| crystal | symmetry | system | functional | remark | CBM depth below vacuum [eV] |
|---|---|---|---|---|---|
| ilmenite-type lithium metaarsenate(11-20) surface | No. 148 | slab thickness = 4.8 Å | DFT-LDA | - | 4.5 |
| Sc<sub>2</sub>SeTe<sub>2</sub> | No. 160 | free-standing 2D crystal, number of layers: 3 | PBE+D3(BJ) | doubtful | 4.7 |